DFT results

Task: estimate the DFT (PBEsol) result for MoTi4V2N7 (R3m).
Answer: calculated bandgap 0.00 eV